DFT-r2SCAN gives an O atom (bonded to 1 In, 1 Ga and 1 Zn; 2.55 Å from the defect) at interstitial H (charge -1; as H on metal; nearest metals Ga at 1.6 Å, Zn at 2.3 Å, Zn at 2.5 Å, In at 3.1 Å and Ga at 3.1 Å) in amorphous InGaZnO4 (cooled at 270 K/ps) (remark: not checked against measurements; a learned potential made the glass; usually not the lowest form at this charge; without the cell's charged background, about 0.2 eV higher per unit of positive charge; with the core hole its sign may differ) an initial-state O 1s binding energy relative to the average for oxygen in the defect-free film of -0.71 eV and a defect-induced initial-state shift in the O 1s binding energy of the same atom of -0.54 eV. HISS gives substitutional gallium (Ga_In) near the interface in an amorphous HfO₂-on-In₂O₃ stack, both layers amorphous (3.1 Å into the a-In₂O₃ from interface 1) (remark: one site in one model; the glass itself may hold the carrier; the same calculation in HSE06 missed its lab check) a (+2/0) charge transition level above the a-In₂O₃ VBM of 2.05 eV. r2SCAN-D4//ωB97X-D3(BJ) gives the gas-phase ion-pair formation e⁻ + OiPr → Me2CO⁺ + H⁻ + e⁻ (parent molecule: isopropoxyl radical) (remark: not checked against measurements) a thermochemical threshold at 0 K of 9.21 eV. ωB97M-V//ωB97X-D3(BJ) gives the gas-phase dissociation AsH2(OtBu)⁻ → AsH2⁻ + OtBu (remark: not checked against measurements; the ion is at best metastable) a dissociation energy (T = 0 K) of 1.30 eV. rev-vdW-DF2//r2SCAN+rVV10 gives the reaction Al (adatom) + Si (top layer) → Al (top layer) + Si (adatom) (an adatom's exchange into the top layer) on 2×1-reconstructed clean Si(001) surface at +3.0% biaxial in-plane strain (2.51 nm² surface cell) (remark: not checked against measurements; a bare dimer is flat rather than buckled in some state; its electronic state is in doubt; on this stretched face a flat dimer may be lower) an E_a of 0.85 eV and a reverse activation energy of 0.36 eV. RPBE//r2SCAN+rVV10 gives the reaction O-SiH2(NEt2)* + NH3 → O-SiH2(NH2)* + HNEt2 (co-reactant's ligand exchange; following O-H* + SiH2(NEt2)2 → O-SiH2(NEt2)* + HNEt2; the grafted Si is bonded to one O of the surface) on hydroxylated α-cristobalite SiO₂(101) with 4.9 single silanols per nm² (1.63 nm² surface cell) (remark: not checked against measurements) an adsorption energy before reaction (negative if bound) of -0.11 eV, a reaction energy after desorption of the gaseous product, relative to the separated reactants of -0.36 eV, a best-site reaction energy including product desorption, from separated reactants to separated products (best of the sites found) of -0.45 eV, a pre-desorption reaction energy, from separated reactants to adsorbed products of -0.26 eV and a desorption energy of the gas-phase product of -0.10 eV. scalar-relativistic CCSD(T) gives a two-atom system of uncharged K and Zn in free space (lowest state found, impact parameter b = 0, vs. E_cm) (remark: not checked against measurements) a closest-approach distance at 1 eV of 2.504 Å, a closest-approach distance at 3 eV of 2.087 Å, a closest-approach distance at 10 eV of 1.612 Å, a closest-approach distance at 30 eV of 1.275 Å, a closest-approach distance at 100 eV of 0.964 Å and a closest-approach distance at 300 eV of 0.718 Å. ωB97M-V//r2SCAN+rVV10 gives SiCl₄ on GaN(10-10) with NH₂ on all top Ga sites and H on all top N sites, one per site (coverage 1.01 per nm², reacted: split into SiNH2Cl3 (with NH2 from the surface, unbound) and Cl (on Ga), 1 Si-Cl bond opened) (remark: not checked against measurements; other products may be lower) a reactive adsorption energy E_ads vs. gas-phase adsorbate (more negative = stronger binding) of -1.58 eV.